First-principles data

Calculations on N in an interstitial position adjacent to an Al vacancy in Al3Nb (space group I4/mmm, no. 139) (vacancy on the 2b Al site, D022 structure) with r2SCAN meta-GGA (remark: not checked against measurements) yield a formation energy relative to that of N's most stable site (extreme Al-rich limit, where a native defect costs no energy) of 2.73 eV, a formation energy relative to that of N's most stable site (extreme Nb-rich limit, where a native defect costs no energy) of 0.32 eV and a formation energy relative to that of N's most stable site (chemical potentials midway between their two extremes) of 0.87 eV. Calculations on off-center N on the Si site in Ru2Si (space group Pnma, no. 62) with RPBE (remark: not checked against measurements) yield a formation energy relative to that of N's most stable site (extreme Ru-rich limit, where a native defect costs no energy) of 0.08 eV, a formation energy relative to that of N's most stable site (extreme Si-rich limit, where a native defect costs no energy) of 1.38 eV and a formation energy relative to that of N's most stable site (chemical potentials midway between their two extremes) of 0.73 eV.